Simulation summary

1. CrTi3C3N (space group Cm), neutral N vacancy, 32-atom cell: r2SCAN meta-GGA mean density of states in a window of roughly ±0.4 eV centred on E_F 0.248 states/eV per atom, near-E_F spin polarization -1.23 %, net μ_spin per cell 1.415 Bohr magnetons, largest on-site spin moment 2.104 Bohr magnetons
2. potassium bismuth sulfide (KBiS2) (space group P-3m1, no. 164), (10-10) surface plane, 14.0 Å thick film: HSE06 hybrid DFT E_vac − E_CBM 3.29 eV
3. WRu2Zn(110) slab (space group P4/mmm, no. 123), 8.6 Å thick film: r2SCAN meta-GGA calculated band gap 0.00 eV
4. Co3NiSiGe (space group Pmn21), neutral Si vacancy, 24-atom cell: r2SCAN meta-GGA mean radial displacement of the defect's first coordination shell (positive outward) -0.186 Å, maximum host-atom displacement Δr_max 1.784 Å
5. Y5BiSc2O12 (space group P1, no. 1): r2SCAN meta-GGA average electron effective mass 1.62 m_e
6. KNa2Sb (space group Fm-3m), (110) surface, 13.6 Å film: HISS calculated band gap 1.14 eV; vs expt.: bulk KNa2Sb (Fm-3m): band gap = 1.0 eV
7. ordered Sn0.75Ge0.25S0.25Se1.75 (space group Cm, no. 8), substitutional P impurity at the Se site (PSe) (site 6 of 7), on 1 of 21 sublattice sites: r2SCAN+D3(BJ) cell length a 13.57 Å, b-axis lattice constant 3.766 Å, unit cell dimension c 13.03 Å, average of the 3 shortest interatomic distances from the doping site 2.594 Å, relative change in volume per atom -2.473 %
8. Hg2Zn4S3Se3 (space group P3m1, no. 156), substitutional Cd impurity at the Hg site (CdHg) (site 2 of 2), on 1 of 8 sublattice sites: HSE06 hybrid DFT calculated largest energy gap near the Fermi level 1.586 eV, calculated E_gap (HOMO-LUMO) 1.586 eV